We ran DFT-r2SCAN on tetragonal AlReSi in I41/amd and found that its ρ is 9.93 g/cc, its signed distance to the hull of all other phases (positive above) is 53 meV/atom and its E_coh is 5.74 eV per atom.